First-principles data

According to r2SCAN, Bi2Ti4O11 (space group C2/c) has a total magnetic moment per atom of 0.00 μB per atom. At the r2SCAN level, Mg2Nb2O7 (space group C2/m, monoclinic) shows a total magnetic moment per atom of 0.00 μB per atom. According to r2SCAN, Cu3Au7 (space group C2/m) has a total magnetic moment per atom of 0.00 μB per atom. At the r2SCAN level, Ti2CAs (space group P6_3/mmc, hexagonal) shows a total magnetic moment per atom of 0.00 μB per atom. According to r2SCAN+U, Ca2TaMoO6 (space group P2_1/c, monoclinic) has a total magnetic moment per atom of 0.00 μB per atom. According to r2SCAN, LaTiN2 (space group P4/nmm, tetragonal) has a total magnetic moment per atom of 0.00 μB per atom. At the r2SCAN+rVV10 level, ZnSbAs (space group R3m, rhombohedral) shows a total magnetic moment per atom of 0.00 μB per atom. At the r2SCAN level, SrPd2Al (space group Pmmn, orthorhombic) shows a total magnetic moment per atom of 0.00 μB per atom. At the r2SCANh level, Tl2CeCu2S4 (space group C2/m, monoclinic) shows a total magnetic moment per atom of 0.00 μB per atom. According to r2SCANh, BaTi3Nb4O17 (space group Cmcm, orthorhombic) has a total magnetic moment per atom of 0.00 μB per atom. At the r2SCAN level, Na3YSi6O15 (space group C2/m) shows a total magnetic moment per atom of 0.00 μB per atom. At the r2SCAN level, Li3AsO4 (space group Pmn2_1, orthorhombic) shows a total magnetic moment per atom of 0.00 μB per atom.